Simulation summary

tetragonal HfO2(100) surface, thickness t = 14.4 Å / DFT-PBE / valence band maximum below the vacuum level: 5.8 eV
rhombohedral InGaAsBi(11-20) surface in R3m, thickness t = 6.6 Å / r2SCAN+D4 (remark: doubtful: it includes the strain energy of another functional's geometry) / surface energy per unit area: 0.6 J/m2